{"compound": "orthorhombic MnNi2Pt", "space_group": "Pmmm", "method": "WC", "remark": "not the ground state", "magnetic moment per atom [μB per atom]": 0.9}
{"compound": "Al4PAs3", "space_group": "Cm", "system": "on the lattice of Ga4PAs3", "method": "PBE", "hole effective mass (harmonic mean over directions) [m_0]": 0.254}
{"compound": "tetragonal AgCoCu2", "space_group": "P4/mmm", "method": "LDA", "mean atomic volume [Å^3/atom]": 12}
{"compound": "NbTi2VS8", "space_group": "P2/m", "method": "PBEsol", "magnetic moment per atom [μB per atom]": 0.1}
{"compound": "rhombohedral Co12TaTi3", "space_group": "R-3m", "method": "PBE", "remark": "doubtful: it includes the strain energy of another functional's geometry", "formation energy [eV atom⁻¹]": -0.2}
{"compound": "monoclinic Al3N8Sc2Y3", "space_group": "Cm", "method": "r2SCAN", "average Al-site bond length (6 nearest neighbors) [angstrom]": 2.281}
{"compound": "trigonal C2CaTl2", "space_group": "P-3m1", "method": "LDA", "computed energy band gap [eV]": 0.0}
{"compound": "orthorhombic HfS4Sn", "space_group": "Cmmm", "system": "-1.5% uniaxial strain along [100]", "method": "PBEsol", "mean density of states in a window of roughly ±0.2 eV centred on EF [states/eV per atom]": 0.083, "E_strain [meV/atom]": 2.970, "uniaxial stress (+ tensile, − compressive) [GPa]": -2.716}
{"compound": "tetragonal Hf3O9Pb2Sn", "space_group": "P4/mmm", "method": "MACE-MPA-0 (machine-learned potential)", "remark": "without LO-TO splitting", "maximum zone-center phonon frequency (no LO-TO splitting) [cm-1]": 746}
{"compound": "GeO2", "space_group": "C2/c", "system": "-0.5% biaxial strain in the (001) plane", "method": "PBEsol", "remark": "doubtful", "hole effective mass (harmonic mean over directions) [m_0]": 5.411}
{"compound": "WC-type MoN", "space_group": "P-6m2", "system": "-2% uniaxial strain along [1-100]", "method": "PBEsol", "remark": "without LO-TO splitting", "maximum zone-center phonon frequency (no LO-TO splitting) [cm-1]": 520}
{"compound": "orthorhombic HgSeSnTe", "space_group": "Pmm2", "system": "-3% uniaxial strain along [001]", "method": "r2SCAN", "first-shell Sn bond distance (max.) [angstrom]": 3.279, "average strain perpendicular to the loading direction [%]": 0.669}
{"compound": "orthorhombic ordered Ge0.875Si0.125", "space_group": "Amm2", "method": "revPBE", "mean atomic volume [Å^3/atom]": 24}
{"compound": "VSnS4", "space_group": "P-3m1", "method": "PBE", "highest spin moment of any atom [Bohr magnetons]": 1.405}
{"compound": "orthorhombic ordered AuCl0.5Br0.5", "space_group": "Amm2", "method": "PBE", "mean density of states in a window of roughly ±0.2 eV centred on EF [states/eV per atom]": 0.193, "⟨vF⟩ [10⁵ m/s]": 3.599}
{"compound": "rhombohedral ordered Hf0.8Zr0.2N", "space_group": "R-3m", "method": "LDA", "computed energy band gap [eV]": 0.0}